First-principles data

With r²SCAN, we obtain for substitutional bismuth on the selenium site (Bi<sub>Se</sub>) (site 1 of 2) in Cu<sub>2</sub>HgSSe<sub>3</sub>Sn (space group Cm, monoclinic) (site fraction 1/12) an energy of substitution of 1.41 eV. With PBEsol+DMFT, we obtain for Br<sub>6</sub>Mg<sub>2</sub>Ni (space group C2/m, monoclinic) a largest long-lived d-shell local moment in the paramagnetic state of 1.881 μ_B and a maximum equal-time d-shell moment of 1.913 μ_B. Calculations on Bi<sub>2</sub>O<sub>2</sub>Se (space group I4/mmm, tetragonal) with HSE06 yield a calculated widest gap in the density of states around E<sub>F</sub> of 1.086 eV and a calculated energy gap between occupied and unoccupied states of 1.086 eV. Calculations on substitutional mercury on the zinc site (Hg<sub>Zn</sub>) in AlSi<sub>5</sub>Sr<sub>4</sub>Zn<sub>2</sub> (space group P-6m2, hexagonal) (site fraction 1/6) with LDA (remark: doubtful: it includes the strain energy of another functional's geometry) yield an energy of substitution of -0.42 eV. Calculations on AgBr<sub>4</sub>H<sub>2</sub>Rb(010) surface (space group I222, orthorhombic) (8.1 Å slab) with r2SCAN+D3(BJ)-ATM (remark: doubtful: the cells may differ in a second way, such as a distortion that only some of them made, so their differences needn't come from the stated change) yield a surface energy σ of 0.13 J m⁻². Calculations on substitutional lanthanum on the barium site (La<sub>Ba</sub>) in BaRh<sub>2</sub>Zn<sub>2</sub> (space group I4/mmm, tetragonal) (site fraction 1/5) with r2SCAN+SOC yield a N(E) within ~0.4 eV of E<sub>F</sub> of 0.391 states/eV per atom. With vdW-DF-cx, we obtain for substitutional aluminum on the silicon site (Al<sub>Si</sub>) in O<sub>5</sub>SiTiZn (space group Cc, monoclinic) (site fraction 1/4) a calculated widest gap in the density of states around E<sub>F</sub> of 2.614 eV and a calculated energy gap between occupied and unoccupied states of 0.289 eV. Calculations on a neutral H interstitial in In5GaTeSe5 (space group P3m1) (36-atom cell) with r2SCAN+D3(BJ) yield a largest displacement magnitude among host-lattice atoms of 0.331 Å. Calculations on substitutional platinum on the nickel site (Pt<sub>Ni</sub>) (site 2 of 3) in Ni<sub>3</sub>RuTi<sub>4</sub> (space group P4/mmm, tetragonal) (site fraction 1/12) with AM05 yield a N(E) within ~0.4 eV of E<sub>F</sub> of 1.213 states/eV per atom. Calculations on a (001) surface slab of AsSc (ca. 14 Å thick, outermost scandium exchanged for lutetium) with r2SCAN-L (remark: doubtful) yield a vacuum work function of 3.99 eV. With PET-OMat-S (machine-learned potential), we obtain for Fe<sub>6</sub>SiSn<sub>2</sub> (space group P-62m, hexagonal) a V/N of 14.1 Å3/atom. Calculations on a neutral vacant carbon site (Va<sub>C</sub>) (next to 2 Ta and 4 Zr) in C<sub>3</sub>Ta<sub>2</sub>Zr (space group I4/mmm, tetragonal) (30-atom supercell) with r²SCAN yield a mean outward NN displacement Δr around the defect of 0.078 Å and a largest displacement magnitude among host-lattice atoms of 0.168 Å.